Calculated properties

[PBEsol] W-for-Ni substitution at the coincidence-site-lattice interface of NiAl(110) with O-terminated α-quartz SiO2(0001), one solute atom per 1.74 nm², matched at 15:8 surface cells, rotated by 30°, SiO2 strained by 2.9% and 0.8% (remark: the same calculation in r2SCAN missed its lab check; an idealized interface, with no sites tried inside the SiO2; the partner has distorted; the conductor would break within itself first; the fracture surfaces are metastable; the bare oxygen-rich face may have a lower form): Rice-Wang ΔW_sep per solute, solute retained on the cleaved NiAl surface (< 0 embrittling) = 0.03 eV
[r2SCAN+rVV10//rev-vdW-DF2] deposition of solid W from one WBr5(g) and 5 Zn(C2H5)2(g), releasing 5 Zn(C2H5)Br(g), 5 C2H4(g) and 5/2 H2(g) (remark: this method missed its lab check, putting depositions too far uphill): reaction energy (electronic) = -0.07 eV, Gibbs reaction energy at 200 °C, all gases at 1 bar each = -5.03 eV, Gibbs reaction energy at 300 °C, all gases at 1 bar each = -5.90 eV, Gibbs reaction energy at 400 °C, all gases at 1 bar each = -6.78 eV
[RPBE ΔSCF on r2SCAN+rVV10 geometries] bare Pt(111), Si atom (in C5H16NSi2; bonded to N and 2 C, and to Pt of the surface) of reacted SiMe3(NHSiMe3) (split into C5H16NSi2 (on Pt) and CH3 (on Pt)), coverage 0.94 per nm² (remark: its lab check passed, but had no case like this; other products may be lower): Si 2p3/2 binding energy (referenced to the Fermi level, calibrated to one measured line) = 100.07 eV
[HSE06 on r2SCAN geometries] amorphous mixed oxide of indium, gallium and zinc in the atomic proportions 10:1:1, O atom (bonded to 4 In at 2.11 to 2.27 Å) (the higher in coupling of 2 such), defect-free, quenched sample 5 (remark: such values missed their lab check; a learned potential made the glass; the sign means little, as η is near 1): electric quadrupole coupling constant C_Q of the O-17 nucleus = 3.21 MHz
[rev-vdW-DF2] COOH adsorbed on Rh(211) precovered with 1.7 (Cp) per nm², 1.78 nm² cell (remark: this method missed its lab check on clean surfaces; the search may have missed a lower arrangement of the layer): E_form (ref. H2O(g), CH4(g), H2(g)) = 0.87 eV
[PBEsol on r2SCAN+rVV10 geometries] short-circuited Ru(0001)/ZrO2(111)/Ru(0001) capacitor with a polar Pca2_1 film, 6 cation planes thick, hcp Ru strained to fit the film, abrupt single-domain model, polarization counted from cubic fluorite, with 1/2 N added for each outermost cation at its top interface, polarized away from the top interface (remark: not checked against measurements): through-thickness electric field in the film (positive along P, negative against it) = -0.2 MV/cm
[r2SCAN on r2SCAN+rVV10 geometries] clean (001) face of HfO2 in the monoclinic phase, O atom (in HO2; bonded to H and O, and to Hf of the surface; donating an H bond to O) of reacted H2O2 (split into HO2 (on Hf) and H (on O)), coverage 0.95 per nm² (remark: the surface is metastable, as it has a lower form; other products may be lower; less sure, as electrons probably drifted into a level that the hole pulls down): Bader atomic charge q(O) in the core-hole final state, hole charge counted = -0.49 e, increase in the adsorbate's Bader electron population with the core hole (an overestimate of the charge transfer) = 0.37
[r2SCAN-D4/SMD//B3LYP-D4 with no outer waters and a literature proton hydration energy] solution-phase equilibrium [Ag(C2H8N2)(H2O)2]⁺ ⇄ [Ag(C2H8N2)(OH)] + H⁺ + H2O (solvent: water), ligand, in any protonation state: ethylenediamine (remark: the same calculation in ωB97M-V/SMD missed its lab check; the method's mean absolute error on like measurements is 4.0 log units): pKa (25 °C) = 11.1
[RPBE on rescaled r2SCAN geometries] cobalt monosilicide (CoSi) (space group P2_13, No. 198), freestanding 0.62 nm (110) film, 12 atomic layers, both faces Si-terminated and cut 0.58 Å above the next Co/Si layer, with 3.7 H atoms/nm² adsorbed in an ordered layer on the top face, 300 K, current along [001] (remark: not checked against measurements; functionals differ widely on its moments): ballistic-limit G/W (chemical potential shift Δμ = -0.2 eV) = 2.82 G₀/nm, ballistic-limit G/W (chemical potential shift Δμ = -0.1 eV) = 2.08 G₀/nm, ballistic-limit G/W (chemical potential shift Δμ = +0.1 eV) = 2.90 G₀/nm, ballistic-limit G/W (chemical potential shift Δμ = +0.2 eV) = 2.83 G₀/nm
[r2SCAN] amorphous In-Ga oxide (In:Ga = 1:1), O atom (bonded to 2 In and 1 Ga; 3.04 Å from the defect) at an O vacancy holding one H (charge +1; as H on metal; the missing O was bonded to 1 In and 2 Ga; nearest metals Ga at 1.6 Å, In at 2.1 Å, Ga at 2.1 Å, In at 3.5 Å and Ga at 3.7 Å) (remark: such values missed their lab check; a learned potential made the glass): electric quadrupole coupling constant C_Q of the O-17 nucleus = 2.81 MHz, ηQ = 0.61
[DD-RSH-CAM] Zn4SeS3 (space group P-43m), Ce on Zn's site, an ordered alloy (remark: less sure for a partly filled d or f shell; a charge may not be stable; not checked against measurements): charge-state transition level (+/0) referenced to the VBM = 3.56 eV, charge-state transition level (+/0) under the CBM = 0.15 eV, charge-state transition level (0/−) referenced to the VBM = 3.58 eV, charge-state transition level (0/−) under the CBM = 0.13 eV
[r2SCAN+rVV10] clean Mo(110), band of the umbrella of CH3 bonded to C (4 modes per cell) at the reacting site after the step SiH3(NiPr2) → SiH3* + NiPr2*, 1.1 nm² cell (remark: such values missed their lab check in r2SCAN+rVV10; the product may have lower forms): harmonic wavenumber of the lowest mode in the band = 1363 cm⁻¹, harmonic wavenumber of the highest mode in the band = 1392 cm⁻¹
[binary-encounter-Bethe (BEB) theory on G0W0 levels//ωB97X-D3(BJ)] gaseous GaMe(SH), name: methyl(sulfanyl)gallium (remark: not checked against measurements): ionization rate constant Kiz for Maxwellian electrons at Te = 2 eV = 6.2e-16 m³/s, ionization rate constant Kiz for Maxwellian electrons at Te = 3 eV = 3.9e-15 m³/s, ionization rate constant Kiz for Maxwellian electrons at Te = 5 eV = 2.1e-14 m³/s, ionization rate constant Kiz for Maxwellian electrons at Te = 10 eV = 9.1e-14 m³/s
[PBEsol on HSE06 geometries] rutile (titanium dioxide), vanadium on the titanium site, charge -1, spin 1, about D2h symmetry, nucleus: V with 6 O at 2.00 to 2.01 Å, part of the defect and with the most spin (remark: transition-metal guests' couplings missed their lab check; the orbital term is left out, and may be large): A_iso(⁵¹V) = -87.9 MHz, ⁵¹V anisotropic hyperfine coupling constant b (A∥ = A_iso + 2b) = 25.3 MHz
[r2SCAN] amorphous In-Zn mixed oxide with a molar In-to-Zn ratio of 1:1, In atom (bonded to 6 O; 3.97 Å from the defect) at interstitial H (charge -1; as H on metal; nearest metals In at 1.8 Å, Zn at 2.6 Å, In at 3.1 Å, Zn at 3.1 Å and Zn at 3.1 Å) (remark: not checked against measurements; a learned potential made the glass; usually not the lowest form at this charge; without the cell's charged background, about 0.2 eV higher per unit of positive charge; with the core hole its sign may differ): initial-state chemical shift of the In 1s binding energy from its mean in the defect-free film = -0.18 eV, ΔEB(In 1s, initial state) with respect to the same site in the defect-free cell = 0.02 eV
[HSE06] Ga vacancy near the GaN(0001)/Al2SiO5 interface, 6.1 Å into the GaN from interface 1, the Ga face, (0001), of GaN against Al2SiO5, at a site bonded to 4 N (remark: one site in one model): integrated spin density in charge state -1 = 2 μ_B, closest N–N distance across the vacancy at charge -1 = 3.42 Å, max. Hirshfeld spin per atom (N, q = -1) = 0.74 μ_B
[r2SCAN] amorphous mixed oxide of indium, gallium and zinc in the atomic proportions 3:1:1, Ga atom (bonded to 4 O at 1.81 to 1.90 Å) (the lower in coupling of 2 such), defect-free, quenched sample 6 (remark: such values missed their lab check; a learned potential made the glass): ⁷¹Ga quadrupole coupling C_Q (eQV_zz/h) = -21.8 MHz, ηQ = 0.40
[HSE06 on r2SCAN geometries] interstitial Ir in amorphous Nb2O5, Fermi level at mid-gap (remark: not checked against measurements; a learned potential made the glass): energetically favored charge state = 3 e
[B3LYP-D4/C-PCM] first intermediate in the aqueous cleavage of the Si-Si bond of SiF3-Si(SiH3)2GeH3 (a cluster model of SiGe) by HF, 3 further explicit waters, etchant at 1 mol/L, associative path; at this point: adduct: Si-Si bond distance (bond to the leaving group) = 2.342 Å
[detailed balance with unit sticking on RPBE//rev-vdW-DF2] CH3I adsorbate on a Si/Ti-terminated (131) slab of C54-type TiSi2 (bulk axes a < b < c) (remark: the same calculation in rev-vdW-DF2 missed its lab check on binding energies): log10 k_des(200 °C) in s⁻¹ = 11.0, log10 k_des(300 °C) in s⁻¹ = 11.7, log10 k_des(400 °C) in s⁻¹ = 12.1
[ωB97M-V/SMD//B3LYP-D4] scission of the Si-N bond of Si(NH2)(OH)2-NH2 (a Si3N4 model cluster) by OH⁻ in aqueous solution, 3 further explicit waters, etchant at 1 mol/L, associative path (remark: this method missed its lab check): ΔG_IM4 relative to the sum of the isolated reactants (adduct, T = 25 °C) = 3.6 kJ mol⁻¹, Gibbs free energy of the fourth transition state (Si-N bond cleavage) relative to the separated reactants at 25 °C = 5.5 kJ mol⁻¹
[r2SCAN] amorphous Ga-Zn oxide (Ga:Zn = 1:2), O atom (bonded to 1 Ga and 3 Zn; 3.35 Å from the defect) at an O vacancy (charge 0; the missing O was bonded to 1 Ga and 3 Zn; nearest metals Zn at 1.6 Å, Zn at 1.7 Å, Ga at 1.8 Å, Zn at 2.3 Å and Zn at 3.5 Å) (remark: such values missed their lab check; a learned potential made the glass): electric quadrupole coupling constant C_Q of the O-17 nucleus = 2.45 MHz, ηQ = 0.81
[r2SCAN on r2SCAN+rVV10 geometries] Gd in place of Hf at the 180° domain wall on (110) in polar orthorhombic (Pca21) Hf0.5Zr0.5O2, with the tetragonal pattern reversed and the polar layers in register, cations ordered in planes that alternate along c, charge -1, defect at (0, 0, 0) of the non-polar parent's cell, one defect per 74 Å² of wall, wall moving with oxygen crossing the cation plane (remark: not checked against measurements; depends on the cell's width): Eb of the pristine domain wall (same wall area) = 0.262 eV
[r2SCAN] amorphous form of InGaZnO4, Ga atom (neighbours O at 1.90, 1.90, 1.94 and 2.03 Å; H at 1.66 Å; nearest metal Ga at 2.82 Å; 1.66 Å from the defect) at an O vacancy holding one H (charge -1; as H on metal; the missing O was bonded to 2 Ga and 1 Zn; nearest metals Ga at 1.4 Å, Zn at 1.9 Å, Ga at 2.3 Å, Ga at 3.0 Å and Zn at 3.4 Å) (remark: such values missed their lab check; a learned potential made the glass; it may ionize in a larger cell; metals trap two of the electrons, and in HSE06 such forms are almost never as stable as charge +1): ⁷¹Ga quadrupole coupling C_Q (eQV_zz/h) = -22.0 MHz, ηQ = 0.75